First-principles data

YInS3 [Ama2]
functional: r2SCAN+rVV10
remark: elastically unstable
density ρ: 3.67 g/cc

SrCaMnWO6 [F-43m]
functional: r2SCAN+U
density ρ: 5.99 g/cc

Pr4O4(PO4)Cl [Pmn2_1]
functional: r2SCAN
density ρ: 5.58 g/cc

CrUS3 [Pnma]
functional: r2SCAN
density ρ: 6.48 g/cc
observed: density 6.5 g/cm³ (ScYS3 type, single crystal, directly measured, not X-ray density)